{"formula": "SrTiO3", "case": "Cu migration by the interstitial mechanism, tetragonal, charge +2, unpaired electrons: 1", "xc": "CCSD(T) embedded in RPA+", "remark": "this method missed its lab check", "three-dimensional diffusion barrier [eV]": 1.98}
{"formula": "zinc blende GaSb", "case": "platinum diffusing interstitially, charge state 0", "xc": "DFT (r2SCAN)", "three-dimensional diffusion barrier [eV]": 0.54}
{"formula": "garnet Al5Y3O12", "case": "nitrogen diffusing interstitially, charge state +3", "xc": "DFT (r2SCAN)", "remark": "this method missed its lab check", "three-dimensional diffusion barrier [eV]": 1.04}
{"formula": "scheelite-type ScVO4", "sg": "I41/a", "case": "Sc migration by the vacancy mechanism, charge: 3, path: the easiest", "xc": "r2SCAN on a learned potential's paths", "activation barrier for hopping [eV]": 2.64}
{"formula": "wurtzite GaN", "case": "sodium diffusing interstitially, charge state +1", "xc": "RPA+ on HSE06's orbitals", "remark": "this method missed its lab check", "migration barrier along [0 0 1] [eV]": 2.54}
{"formula": "tetragonal V2Ba3O7", "sg": "I4/mmm", "case": "barium diffusing interstitially, ion charge: 2, path: the easiest", "xc": "r2SCAN+U on a learned potential's paths", "activation barrier for hopping [eV]": 1.36}
{"formula": "rock salt MgO", "case": "arsenic diffusing interstitially, charge state -1", "xc": "DFT (r2SCAN)", "remark": "this method missed its lab check", "three-dimensional diffusion barrier [eV]": 1.04}
{"formula": "SiGe", "sg": "F-43m", "case": "Hf migration by the interstitial mechanism, ordered zinc-blende, charge 0, unpaired electrons: 2", "xc": "hybrid DFT (HSE06)", "remark": "If the spin changes on the way, to 0 unpaired electrons, the barrier in HSE06 could be as low as 1.75 eV", "three-dimensional migration energy [eV]": 1.95}
{"formula": "rutile SnO2", "case": "vacancy-assisted diffusion of substitutional aluminum on tin sites, charge state -5", "xc": "DFT (r2SCAN)", "remark": "The guest and the vacancy have formal charges of one sign, so they may repel, and be kept together only by the definition; this method missed its lab check", "three-dimensional diffusion barrier [eV]": 2.06}
{"formula": "InGaAs2", "sg": "P-4m2", "case": "Mg migration by the interstitial mechanism, ordered zinc-blende, charge +2", "xc": "DFT (r2SCAN)", "migration barrier in the (0 0 1) plane [eV]": 0.87, "upper-bound migration barrier for 3D percolation [eV]": 0.94}
{"formula": "SiC", "case": "Au migration by the interstitial mechanism, 4H, charge -1", "xc": "RPA+ on HSE06's orbitals", "remark": "this method missed its lab check", "migration barrier in the (0 0 1) plane [eV]": 1.59}
{"formula": "α-quartz GeO2", "case": "boron diffusing interstitially, charge state +3", "xc": "DFT (r2SCAN)", "remark": "r2SCAN's barrier changed by +0.32 eV from the smaller supercell to the larger, so it may not be converged in the cell's size; this method missed its lab check", "migration barrier along [0 0 1] [eV]": 0.91}
{"formula": "bixbyite Y2O3", "case": "vacancy-assisted diffusion of substitutional boron on yttrium sites, charge state -3", "xc": "hybrid DFT (HSE06)", "three-dimensional migration energy [eV]": 2.48, "peak energy of the highest guest-atom jump [eV]": 2.48}
{"formula": "zircon-type HfSiO4", "case": "carbon diffusing interstitially, charge state -2", "xc": "DFT (r2SCAN)", "remark": "this method missed its lab check", "migration barrier along [1 0 0] [eV]": 1.26}
{"formula": "diamond-cubic Si", "case": "vacancy-assisted diffusion of substitutional nitrogen on silicon sites, charge state 0, unpaired electrons: 1", "xc": "RPA+ on r2SCAN's orbitals", "remark": "The program warned of excitonic_instability at the lowest form or on the highest hop, so an electronic state may not be the lowest; r2SCAN's gap at that k-point is only 0.29 eV in one structure, and the RPA is unsure at small gaps; The program warned of lost_moment; this method missed its lab check", "three-dimensional diffusion barrier [eV]": 3.42}
{"formula": "monoclinic HfO2", "case": "tantalum diffusing interstitially, charge state +5", "xc": "DFT (r2SCAN)", "remark": "this method missed its lab check", "migration barrier along [1 0 1] [eV]": 2.44}
{"formula": "ZnSe", "case": "Ta migration by the interstitial mechanism, zinc-blende, charge +2, unpaired electrons: 3", "xc": "DFT (r2SCAN)", "remark": "If the spin changes on the way, to 1 unpaired electrons, the barrier in r2SCAN could be as low as 1.30 eV; this method missed its lab check", "three-dimensional diffusion barrier [eV]": 1.67}
{"formula": "TiO2", "case": "Cl migration by the interstitial mechanism, anatase, charge +1", "xc": "RPA+ on r2SCAN's orbitals", "remark": "this method missed its lab check", "migration barrier in the (0 0 1) plane [eV]": 1.13}
{"formula": "zircon-type ZrSiO4", "case": "copper diffusing interstitially, charge state +1", "xc": "RPA+ on r2SCAN's orbitals", "remark": "this method missed its lab check", "migration barrier along [0 0 1] [eV]": 0.05}
{"formula": "corundum Al2O3", "case": "palladium diffusing interstitially, charge state 0", "xc": "RPA+ on HSE06's orbitals", "remark": "r2SCAN's value in the smaller cell, where this and the later corrections are taken, differs from the larger cell's by 0.24 eV; this method missed its lab check", "migration barrier in the (0 0 1) plane [eV]": 1.70}
{"formula": "α-Zn3BO7P", "case": "zinc vacancy hopping, ion charge: 2, path: the easiest", "xc": "r2SCAN on a learned potential's paths", "activation barrier for hopping [eV]": 0.79}
{"formula": "hexagonal BN", "case": "sulfur diffusing interstitially, charge state 0", "xc": "DFT (r2SCAN)", "remark": "this method missed its lab check", "migration barrier in the (0 0 1) plane [eV]": 0.11}
{"formula": "monoclinic ZrO2", "case": "vanadium diffusing interstitially, charge state +2, unpaired electrons: 3", "xc": "hybrid DFT (HSE06)", "remark": "this method missed its lab check", "migration barrier along [1 0 1] [eV]": 2.25}
{"formula": "zinc-blende BeSe", "sg": "F-43m", "case": "Be migration by the vacancy mechanism, charge: 2, path: the easiest", "xc": "HSE06 on a learned potential's paths", "activation barrier for hopping [eV]": 1.67}